Calculations on an O atom (bonded to 3 In and 1 Zn; 3.20 Å from the defect) at an O vacancy (charge +2; the missing O was bonded to 1 In and 3 Zn; nearest metals Zn at 1.6 Å, Zn at 2.2 Å, Zn at 2.2 Å, In at 3.2 Å and In at 3.3 Å) in amorphous ternary oxide containing indium and zinc in a mole ratio of 1 to 2 with LAK on r2SCAN geometries (remark: such values missed their lab check; a learned potential made the glass; includes a lasting rearrangement of the glass) yield a quadrupole coupling C_Q of ¹⁷O of 2.51 MHz.
Calculations on adsorbed WO(C2H4)Cl3 on W(110) with RPBE//rev-vdW-DF2 (remark: the same calculation in rev-vdW-DF2 missed its lab check; some starts fell apart, so it may be short-lived) yield a formation energy (against W(s), CH4(g), HCl(g), H2O(g) and H2(g)) of -1.35 eV.
With r2SCAN+rVV10, we obtain for one S atom on free-standing monolayer h-BN with a four-atom hole (one B and its three neighbours) (remark: bonds of the sheet break open; only between two bound sites, not for getting free; leaving the opening costs more) a zero-point correction to the barrier to pass through the sheet from where it lands of 0.00 eV.
Calculations on an α-In2Se3-type monolayer of Ga2SeTe2 (Se-Ga-Te-Ga-Te from the bottom) (relaxed from a polar start, fourfold metal below and sixfold above) with r2SCAN meta-GGA (remark: not checked against measurements; rough, as the gap is nearly or fully closed; the polar form is unstable; another form is lower than the polar one) yield a valence band maximum relative to the vacuum above of -5.124 eV and a conduction band minimum relative to the vacuum above of -5.204 eV.
Calculations on Sc solute at the Σ9 (114)[1-10] STGB in bcc Mo (solute in place of Mo, solute density per area 2.37 nm⁻²) with r2SCAN meta-GGA yield a shortest Sc-Mo distance of 2.76 Å, a Bader charge of the Sc solute of 1.52 e and an expansion normal to the boundary, relative to the clean one of 0.09 Å.
Calculations on gaseous CuCl(NCMe) (name: (acetonitrile)chlorocopper) with r2SCAN-D4//ωB97X-D3(BJ) (remark: not checked against measurements) yield an anion vertical detachment energy (the anion is rearranged) of 2.56 eV.
Calculations on the reaction O-H* + AlEt3 → O-AlEt2* + C2H6 (first ligand exchange) on hydroxylated monoclinic ZrO2(-111), with 4.5 bridging OH per nm² (1.33 nm² cell) with transition-state theory on HSE06-D3(BJ)//r2SCAN+rVV10 (remark: r2SCAN+rVV10 missed its lab check on barriers) yield a log10 of the rate constant of crossing the barrier in s⁻¹ (from the adsorbed state, 100 °C) of 6.0, a log10 of the rate constant of crossing the barrier in s⁻¹ (from the adsorbed state, 200 °C) of 7.3, a log10 of the rate constant of crossing the barrier in s⁻¹ (from the adsorbed state, 300 °C) of 8.2 and a log10 of the rate constant of crossing the barrier in s⁻¹ (from the adsorbed state, 400 °C) of 8.8.
Calculations on a substitutional tungsten impurity at the hafnium site adjacent to a substitutional gallium impurity at the hafnium site in ordered Hf0.5Zr0.5O2 (space group Pc) (chemically ordered alloy, most stable configuration at every charge state) with HSE06 hybrid DFT (remark: the supercell may bias an open shell's anisotropy; it may have changed its form; not checked against measurements) yield a change in formation energy at +2% biaxial strain in the (001) plane (charge 0) of -63 meV.
Calculations on the O atom (of those within 4 Å) whose 1s level changes most at an O vacancy (charge +2) in low-density non-crystalline InGaZnO4 (mass density 5.53 g/cm³) with LAK on r2SCAN geometries (remark: such values missed their lab check; a learned potential made the glass; some sites include a lasting rearrangement of the glass) yield a size of the quadrupole coupling C_Q of ¹⁷O (mean over 33 sites) of 3.90 MHz, a size of the quadrupole coupling C_Q of ¹⁷O (lowest of 33 sites) of 1.59 MHz, a size of the quadrupole coupling C_Q of ¹⁷O (highest of 33 sites) of 6.59 MHz, a scatter (1σ) of the size of the quadrupole coupling C_Q of ¹⁷O (over 33 sites) of 1.42 MHz and a size of the quadrupole coupling C_Q of ¹⁷O (mean over the 3 sites where it's bonded to 1 Ga and 3 Zn) of 2.25 MHz.
Calculations on the etch step H(g) → H (on the site's neighbour Si), with none of the surface's bonds parted, though Si-Si is stretched to 2.9 Å (the first reaction of H• near the C-Si back bond of (*Si)2(*SiH)CH; C in place of the reacting Si atom) on hydrogen-passivated Si(100)-2×1 surface with one hydrogen atom on each dimer atom (supercell cross-section 1.18 nm²) with RPBE//r2SCAN+rVV10 (remark: not checked against measurements) yield a reaction energy (from the separated reactants to the product) of -0.97 eV.
Calculations on a substitutional silver impurity at the indium site in c-In2O3 (In sublattice position coordinated by 6 O atoms, mean separation 2.18 Å, total spin magnetization 1 μB (charge state +1), 0 μB (charge state 0), metastable state of the 0 defect) with DD-r2SCAN yield a mass-weighted displacement ΔQ between the charge states (+1/0) of 2.35 amu^½ Å and a largest displacement of an atom between the charge states (+1/0) of 0.27 Å.
With PBE0-D3(BJ) on r2SCAN+rVV10 geometries, we obtain for one triplet O2 molecule in amorphous Nb2O5 network (at one cell's bottleneck, in a ring of 7 Nb and 7 O atoms, centred 2.05 Å from the nearest atom of the undisturbed glass, closest contact O to O 2.31 Å) (remark: not checked against measurements; a learned potential made the glass; bonds of the glass change; the search can miss sites where the gas takes an electron or reacts) a barrier to permeation (highest point of the easiest path through the glass, relative to the free gas) of 1.66 eV and a barrier to diffusion (highest point of the easiest path through the glass, relative to the lowest site) of 1.82 eV.